r2SCAN+rVV10 predicts that the band of the Ru-C stretch of CH bonded to two C and Ru (mixed with the skeletal bend at C bonded to three C and Ru; skeletal bend at Ru bonded to five C and two O; one mode per cell) at the reacting site after the step O-H* + Ru(EtCp)(dmpd) → O-Ru(dmpd)* + EtCpH (dmpd = 2,4-dimethylpentadienyl) on hydroxylated α-cristobalite SiO2(101) (single silanols, 4.9 OH/nm²) (lateral cell size 1.6 nm²) (remark: such values missed their lab check in r2SCAN+rVV10; the product may have lower forms) has a harmonic wavenumber of 462 cm-1 and a harmonic wavenumber with D in place of H of 417 cm-1.